Computed values

We ran PBEsol ΔSCF on r2SCAN geometries on an added F atom (bonded to 2 Hf at 2.08 Å with an angle of 142°; 2.7 Å into the monoclinic HfO2(001) from the electrode's outer plane) at F on O's site (2.7 Å into the monoclinic HfO2(001) from the electrode's outer plane) in a stack of monoclinic-phase HfO2(001) capacitor with Ti3AlC(001) electrodes (remark: atoms' shifts narrowly missed their lab check; one small model of the interface; atoms move off their sites; the stack's own moments are left out; the oxide's binding energies are probably too high) and found that its F 1s core-electron binding energy (CEBE) from the Fermi level, with one-line calibration to experiment is 685.99 eV.